{"formula": "AgCu4ZnO8", "sg": "I-4m2", "case": "(110) surface", "xc": "r2SCAN", "electron work function [eV]": 5.65}
{"formula": "Al1 Zn2 (01-12) surface", "sg": "P-3m1", "xc": "r2SCAN", "electron work function [eV]": 4.12}
{"formula": "CsTh3N4", "sg": "R-3m", "case": "(0001) surface", "xc": "r²SCAN+rVV10", "electron work function [eV]": 2.26}
{"formula": "Fe2 Pt1 Si1 (210) surface", "sg": "F-43m", "xc": "r2SCAN", "electron work function [eV]": 4.33}
{"formula": "hexagonal NbSi2 (10-12) surface", "experiment": "NbSi2 (P6222): work function 4.2 eV", "xc": "r2SCAN", "electron work function [eV]": 4.75}
{"formula": "Al1 As4 Ga6 Te4 (110) surface", "sg": "F-43m", "xc": "r²SCAN+rVV10", "electron work function [eV]": 4.70}
{"formula": "Ba2 Ge1 O3 Sc2 (001) surface", "sg": "P4/nmm", "xc": "r2SCAN", "electron work function [eV]": 2.23}
{"formula": "Be1 Ge2 Pt4 Si1 (10-1) surface", "sg": "P2_1", "xc": "PBEsol", "electron work function [eV]": 4.78}
{"formula": "CaNdSc4O8", "sg": "P21/c", "case": "(010) surface", "xc": "r2SCAN", "electron work function [eV]": 3.35}
{"formula": "Al1 In2 Pd4 Pt1 (201) surface", "sg": "Pbam", "xc": "r²SCAN+rVV10", "electron work function [eV]": 4.77}
{"formula": "Ag1 As1 Se1 (100) surface", "sg": "Pnma", "xc": "r²SCAN+rVV10", "electron work function [eV]": 4.71}
{"formula": "B4 La1 Re1 (100) surface", "sg": "Pbam", "xc": "r²SCAN+rVV10", "electron work function [eV]": 3.83}
{"formula": "FeCo2BeSi2", "sg": "Cmmm", "case": "(131) surface", "xc": "r2SCAN", "electron work function [eV]": 4.96}
{"formula": "Ni2 Si2 Ti1 (112) surface", "sg": "I4/mmm", "xc": "r2SCAN", "electron work function [eV]": 4.79}
{"formula": "Ge3 La3 Y2 (10-11) surface", "sg": "P6_3/mcm", "xc": "r2SCAN", "electron work function [eV]": 2.81}
{"formula": "Cr1 Rb3 Se4 (011) surface", "sg": "Pnma", "xc": "r²SCAN+rVV10", "electron work function [eV]": 4.10}
{"formula": "As2 Ba4 Bi5 (102) surface", "sg": "P2/m", "xc": "r²SCAN+rVV10", "electron work function [eV]": 3.69}
{"formula": "K1 N2 O2 Zr3 (0001) surface", "sg": "R-3m", "xc": "r2SCAN", "electron work function [eV]": 2.76}
{"formula": "La2BC", "sg": "C2/m", "case": "(51-3) surface", "xc": "r2SCAN", "electron work function [eV]": 2.40}
{"formula": "Cs3 Ge13 Si4 (111) surface", "sg": "Fd-3m", "xc": "r2SCAN", "electron work function [eV]": 3.81}
{"formula": "CuAu2O4", "sg": "I41/a", "case": "(100) surface", "xc": "r²SCAN+U+rVV10", "electron work function [eV]": 6.55}
{"formula": "WB", "sg": "Pnma", "case": "(211) surface", "xc": "r2SCAN", "electron work function [eV]": 4.54}
{"formula": "Ni6 Ru1 Zn1 (112) surface", "sg": "P4/mmm", "xc": "r2SCAN", "electron work function [eV]": 4.91}
{"formula": "B1 Nb1 W1 (010) surface", "sg": "Cmcm", "xc": "r2SCAN", "electron work function [eV]": 5.06}